{"formula": "UB2O6", "sg": "C2/c", "case": "holes", "xc": "HSE06 with spin–orbit coupling", "largest ratio of power factor to scattering time at 300 K [×10¹⁰ W/(m K² s)]": 8.6, "largest ratio of power factor to scattering time at 600 K [×10¹⁰ W/(m K² s)]": 15, "largest ratio of power factor to scattering time at 900 K [×10¹⁰ W/(m K² s)]": 18}
{"formula": "InF", "sg": "P4/nmm", "xc": "r2SCAN+rVV10", "E_form [eV per atom]": -1.87}
{"formula": "ZrB12 (zirconium dodecaboride)", "sg": "Fm-3m", "case": "at T = 300 K", "xc": "r²SCAN", "force from third-order IFCs as % of that from second-order IFCs at classical thermal displacements": 14, "100 × τ_4ph⁻¹/τ_total⁻¹ for heat-carrying modes": 6, "100 × κC/(κP + κC)": 8}
{"formula": "Pt2Mo-type VNi2", "xc": "r²SCAN", "plasma frequency along the a axis [eV]": 7.0, "ωp (E ∥ b) [eV]": 5.4, "ωp (E ∥ c) [eV]": 3.2}
{"formula": "Ag2HfTeO6", "sg": "R3", "case": "n-type carriers", "xc": "r2SCAN with spin–orbit coupling", "thermopower at 300 K for a doping level of 1e+18 cm⁻³ [uV/K]": -365, "thermopower at 300 K for a doping level of 1e+19 cm⁻³ [uV/K]": -178, "thermopower at 300 K for a doping level of 1e+20 cm⁻³ [uV/K]": -53}
{"formula": "KYbS2", "sg": "R-3m", "case": "at T = 300 K", "xc": "r²SCAN", "median speed of the phonons responsible for heat conduction along the easiest heat-flow direction [km s⁻¹]": 1.5, "median lifetime of phonons carrying heat along the best-conducting direction [ps]": 20}
{"formula": "LaCu3O4", "sg": "Pm-3n", "xc": "r²SCAN", "E_form [eV per atom]": -1.58}
{"formula": "AlOCl", "sg": "Pca21", "xc": "r2SCAN+rVV10", "upper bound on the polarization switching barrier [meV/atom]": 126, "polar well depth ΔE per atom (upper bound) [meV/atom]": 56.3, "upper limit of the intrinsic coercive field [MV/cm]": 60.7, "energy of the nonpolar reference structure relative to the polar phase [meV/atom]": 110}
{"formula": "SrBiCuOSe2", "sg": "P21/m", "xc": "r2SCAN with spin–orbit coupling", "remark": "The undoped crystal's own electrons and holes change the coefficient by 10 μV/K or more up to 10¹⁸ per cm³ at 600 K and up to 10¹⁹ at 900 K, and the second set's often at heavier doping and lower temperature too. Those values, of which some even have their sign reversed, hang on the gap, and on giving electrons and holes the same relaxation time. r2SCAN usually makes a gap too narrow. HSE06 gives these bands a gap of 1.40 eV", "undoped conductivity σ divided by scattering time τ at 600 K [×10¹⁸ per Ω m s]": 0.0040, "undoped conductivity σ divided by scattering time τ at 900 K [×10¹⁸ per Ω m s]": 0.090}
{"formula": "CaAlH5 (calcium pentahydridoaluminate)", "sg": "P21/c", "case": "n-type carriers", "xc": "r2SCAN with spin–orbit coupling", "largest ratio of power factor to scattering time at 300 K [×10¹⁰ W/(m K² s)]": 3.7, "largest ratio of power factor to scattering time at 600 K [×10¹⁰ W/(m K² s)]": 10, "largest ratio of power factor to scattering time at 900 K [×10¹⁰ W/(m K² s)]": 16}
{"formula": "Cu2CdGeSeS3", "sg": "Cm", "xc": "r²SCAN", "remark": "signs depend on the cell's orientation", "piezoelectric constant e31 [C m⁻²]": 0.16, "piezoelectric constant e32 [C m⁻²]": -0.09, "piezoelectric constant e33 [C m⁻²]": 0.07, "piezoelectric constant e35 [C m⁻²]": 0.00}
{"formula": "K6CoS4", "sg": "P63mc", "case": "at 300 K", "xc": "r2SCAN+rVV10", "phonon thermal conductivity in the a direction inside one 100 nm grain [W m⁻¹ K⁻¹]": 1.0, "b-axis lattice thermal conductivity of a single 100 nm grain [W m⁻¹ K⁻¹]": 1.0, "κL along c in a single 100 nm grain [W m⁻¹ K⁻¹]": 1.1}
{"formula": "CsClO4", "sg": "Pnma", "case": "holes", "xc": "HSE06 with spin–orbit coupling", "remark": "The holes are so heavy that they may hop rather than move in bands, which the calculation assumes", "thermopower at 300 K for a doping level of 1e+18 cm⁻³ [uV/K]": 856, "thermopower at 300 K for a doping level of 1e+19 cm⁻³ [uV/K]": 658, "thermopower at 300 K for a doping level of 1e+20 cm⁻³ [uV/K]": 460, "thermopower at 300 K for a doping level of 1e+21 cm⁻³ [uV/K]": 262}
{"formula": "Ba4SrAu2O8", "sg": "I4/mmm", "xc": "r²SCAN", "cell volume per atom [A^3/atom]": 17.0}
{"formula": "PtSi (platinum monosilicide)", "sg": "Cmcm", "xc": "PBEsol with spin–orbit coupling", "intrinsic resistivity at 300 K [micro-ohm cm]": 26.0, "measured": "PtSi (Pnma): resistivity 30 μΩ cm"}
{"formula": "Cu7Ge", "sg": "Fm-3m", "xc": "r²SCAN", "TCR at 300 K [% per K]": 0.36, "77 K resistivity [micro-ohm cm]": 1.0, "electrical resistivity ρ at 300 K of a 8 nm wire oriented along the most favourable of the three axes [micro-ohm cm]": 22, "current-weighted carrier mean free path ℓ (300 K) [nm]": 19, "τ_Drude (300 K) [fs]": 20, "electronic contribution to the thermal conductivity at 300 K (Wiedemann–Franz law) [W m⁻¹ K⁻¹]": 120}
{"formula": "MoO(P2O7)", "sg": "C2/m", "case": "at 300 K", "xc": "r2SCAN+rVV10", "median speed of the phonons responsible for heat conduction along the easiest heat-flow direction [km s⁻¹]": 2.8, "median lifetime of phonons carrying heat along the best-conducting direction [ps]": 4.2}
{"formula": "TlBO2 (thallium(I) metaborate)", "sg": "P41", "xc": "r²SCAN", "Psp [μC/cm²]": 9.3, "upper bound on the polarization switching barrier [meV/atom]": 10.7, "polar well depth ΔE per atom (upper bound) [meV/atom]": 10.7, "upper limit of the intrinsic coercive field [MV/cm]": 17.8, "energy of the nonpolar reference structure relative to the polar phase [meV/atom]": 10.7}
{"formula": "SrSn", "sg": "Cmcm", "xc": "r²SCAN", "ωp [eV]": 2.5, "rms Fermi velocity [×10⁶ m/s]": 0.50, "D(EF) including both spins [per eV per atom]": 0.34, "electron-phonon coupling strength": 0.25, "electron–phonon transport coupling constant λtr": 0.25, "energy below which phonons contribute 50% of the transport coupling constant λtr [meV]": 12}
{"formula": "GeO (germanous oxide)", "sg": "Pca21", "case": "n-type carriers", "xc": "HSE06 with spin–orbit coupling", "thermopower at 900 K for a doping level of 1e+18 cm⁻³ [uV/K]": -776, "thermopower at 900 K for a doping level of 1e+19 cm⁻³ [uV/K]": -578, "thermopower at 900 K for a doping level of 1e+20 cm⁻³ [uV/K]": -381, "thermopower at 900 K for a doping level of 1e+21 cm⁻³ [uV/K]": -195}
{"formula": "TbHg", "sg": "Pm-3m", "xc": "r²SCAN", "TCR at 300 K [% per K]": 0.34, "77 K resistivity [micro-ohm cm]": 10, "electrical resistivity ρ at 300 K of a 8 nm wire oriented along the most favourable of the three axes [micro-ohm cm]": 58, "current-weighted carrier mean free path ℓ (300 K) [nm]": 3.7, "τ_Drude (300 K) [fs]": 5.2, "electronic contribution to the thermal conductivity at 300 K (Wiedemann–Franz law) [W m⁻¹ K⁻¹]": 16}
{"formula": "ordered BeSnAs0.5P1.5", "sg": "C2", "xc": "r²SCAN", "RI for light linearly polarised in the direction θ = 78° (from z), φ = 0° (from x)": 3.125, "refractive index for light polarized along the b axis": 3.227, "RI for light linearly polarised in the direction θ = 12° (from z), φ = 180° (from x)": 3.239}
{"formula": "ZnInGaO4", "sg": "R3m", "xc": "r²SCAN", "specific heat (300 K) [kJ/(kg K)]": 0.438}
{"formula": "melilite-type Er2Be2GeO7", "xc": "r²SCAN", "remark": "4f levels left out", "energy above the convex hull [meV/atom]": 0.0, "density ρ [g/cm³]": 6.99}